Simulation summary

Task: estimate the DFT (r2SCAN) result for KSi$_2$N$_3$ (space group Cmc2$_1$).
Answer: energy of formation -1.11 eV/atom

Q: What does DFT (r2SCAN) give for SmMoO$_4$F (space group P2$_1$/c)?
A: The energy of formation is -3.06 eV/atom.

Task: estimate the r2SCAN+rVV10 result for CaFe$_4$O$_6$ (space group Cmcm).
Answer: energy of formation -1.92 eV/atom

Q: What does r2SCAN+rVV10 give for vacancy-ordered double perovskite Cs2WCl6 (space group Fm-3m)?
A: The energy of formation is -1.78 eV/atom.
In experiments on it, the formation enthalpy is -1446 kJ/mol, or -1.665 eV/atom (298 K, combustion calorimetry).

Q: What does HSEsol give for antifluorite Na$_2$O?
A: The energy of formation is -1.23 eV/atom.
Experimentally, Na2O (Fm-3m) has a formation enthalpy of -414.22 kJ/mol (298.15 K).

Q: What does DFT (r2SCAN) give for HfSi$_2$ (space group P6$_2$22)?
A: The energy of formation is -0.46 eV/atom.

Task: estimate the DFT (r2SCAN) result for BaAgZn (space group P$\bar{6}$m2).
Answer: energy of formation -0.25 eV/atom

Task: estimate the DFT (r2SCAN) result for Cr$_2$GaC MAX phase (space group P6$_3$/mmc) (spin polarisation off).
Answer: energy of formation -0.02 eV/atom

Q: What does DFT (r2SCAN) give for YRu$_3$B$_2$ (space group P6/mmm)?
A: The energy of formation is -0.51 eV/atom.

Task: estimate the r2SCAN+rVV10 result for CuMg$_2$InSe$_4$ (space group Cm).
Answer: energy of formation -0.96 eV/atom

Q: What does DFT (r2SCAN) give for BaTiSi3O9 (space group P-6c2)?
A: The energy of formation is -3.20 eV/atom.

Task: estimate the DFT (r2SCAN) result for TaGa (space group P4/mmm).
Answer: energy of formation -0.15 eV/atom